First-principles data

When a (10-10)-oriented Al3MnY3Ge2 surface [P-62m, #189] (film 17.9 angstroms in thickness) is calculated with r²SCAN (remark: not the ground state), the N(E) within ~0.2 eV of E_F is 0.426 states/eV per atom and the maximum site-projected spin moment is 3.215 μB.
When the (010) surface of MnPt6Zn5 [Cmmm] (18.1 Å film) is calculated with HSE06 (remark: not the ground state; doubtful: it includes the strain energy of another functional's geometry), the γ_surf is 1.67 J m⁻².